Calculated properties

[HSE06, on the structure from r²SCAN] ScCrTeO6 (P-31c): optical dielectric constant = 4.10
[r²SCANh] Ag2Ta4O11 (R-3c): optical dielectric constant = 5.15, lowest zone-center optical phonon frequency = 47 cm^-1, highest optical phonon frequency for q → 0 including the nonanalytic term = 903 cm^-1
[HSEsol] ordered ZnSe0.25S0.75 (Pmn21): optical dielectric constant = 5.44, lowest zone-center optical phonon frequency = 63 cm^-1, highest optical phonon frequency for q → 0 including the nonanalytic term = 349 cm^-1
[r2SCAN] HgAl2S4 (I-4): optical dielectric constant = 5.26, lowest zone-center optical phonon frequency = 62 cm^-1, highest optical phonon frequency for q → 0 including the nonanalytic term = 496 cm^-1, average frequency of the IR-active modes = 89 cm^-1
[PBE0] γ-dicalcium silicate (Pnma): optical dielectric constant = 2.70, lowest zone-center optical phonon frequency = 81 cm^-1, highest optical phonon frequency for q → 0 including the nonanalytic term = 1022 cm^-1
[r²SCANh] Rb4NaNb5O15 (Pm): optical dielectric constant = 4.41, lowest zone-center optical phonon frequency = 20 cm^-1, highest optical phonon frequency for q → 0 including the nonanalytic term = 901 cm^-1
[HSE06] Bi4O7 (P-1): optical dielectric constant = 5.42, lowest zone-center optical phonon frequency = 44 cm^-1, highest optical phonon frequency for q → 0 including the nonanalytic term = 684 cm^-1, average frequency of the IR-active modes = 71 cm^-1
[HSE06, on the structure from r²SCAN] hexagonal gadolinium indate: optical dielectric constant = 3.91
[r²SCANh] RaTi6O13 (P-1): optical dielectric constant = 5.25, lowest zone-center optical phonon frequency = 68 cm^-1, highest optical phonon frequency for q → 0 including the nonanalytic term = 883 cm^-1
[r²SCANh] Mo2ErNaO8 (I-4): optical dielectric constant = 3.83, lowest zone-center optical phonon frequency = 114 cm^-1, highest optical phonon frequency for q → 0 including the nonanalytic term = 939 cm^-1
[r2SCAN] WSn3O6 (R3): optical dielectric constant = 6.23, wavenumber of the softest optical phonon = 59 cm^-1, highest optical phonon frequency for q → 0 including the nonanalytic term = 840 cm^-1
[r2SCAN] GaK3S3 (P21/c): optical dielectric constant = 3.29, lowest zone-center optical phonon frequency = 50 cm^-1, highest optical phonon frequency for q → 0 including the nonanalytic term = 381 cm^-1, average frequency of the IR-active modes = 97 cm^-1
[r2SCAN] AlNd3O6 (Cmc21): optical dielectric constant = 3.86, lowest zone-center optical phonon frequency = 72 cm^-1, highest optical phonon frequency for q → 0 including the nonanalytic term = 769 cm^-1, average frequency of the IR-active modes = 220 cm^-1
[HSE06, on the structure from r²SCAN+U] MoFeLaCaO6 (P21): optical dielectric constant = 6.54
[r²SCANh] wurtzite-stannite copper zinc germanium sulfide: optical dielectric constant = 6.77, lowest zone-center optical phonon frequency = 63 cm^-1, highest optical phonon frequency for q → 0 including the nonanalytic term = 412 cm^-1; vs experiment: Cu2ZnGeS4 (phase not stated): electronic permittivity = 6.3 (Sellmeier extrapolation to infinite wavelength, spectroscopic ellipsometry)
[HSEsol] NbCuK2Se4 (Fddd): optical dielectric constant = 4.75, lowest zone-center optical phonon frequency = 23 cm^-1, highest optical phonon frequency for q → 0 including the nonanalytic term = 351 cm^-1
[HSE06, on the structure from r²SCAN+U] kambaldaite (NaNi4(CO3)3(OH)3·3H2O): optical dielectric constant = 2.77
[r²SCANh] MoZnN2 (P63mc): optical dielectric constant = 12.18, lowest zone-center optical phonon frequency = 55 cm^-1, highest optical phonon frequency for q → 0 including the nonanalytic term = 894 cm^-1
[r2SCAN] Lu2CaO4 (Pnma): optical dielectric constant = 3.99, lowest zone-center optical phonon frequency = 40 cm^-1, highest optical phonon frequency for q → 0 including the nonanalytic term = 660 cm^-1
[HSE06] Sc2GeS4 (Pnma): optical dielectric constant = 7.65, lowest zone-center optical phonon frequency = -30 cm^-1, highest optical phonon frequency for q → 0 including the nonanalytic term = 395 cm^-1
[HSE06, on the structure from r²SCAN+U+rVV10] LuWO4 (P2/c): optical dielectric constant = 4.62
[r²SCANh] NaLuO2 (R-3m): optical dielectric constant = 3.29, lowest zone-center optical phonon frequency = 137 cm^-1, highest optical phonon frequency for q → 0 including the nonanalytic term = 566 cm^-1
[r²SCANh] monocalcium aluminate (CaAl2O4) (P21/m): optical dielectric constant = 3.00, lowest zone-center optical phonon frequency = 160 cm^-1, highest optical phonon frequency for q → 0 including the nonanalytic term = 856 cm^-1
[r²SCANh] beryllium sulfate (BeSO4) (I-4): optical dielectric constant = 2.30, lowest zone-center optical phonon frequency = 184 cm^-1, highest optical phonon frequency for q → 0 including the nonanalytic term = 1293 cm^-1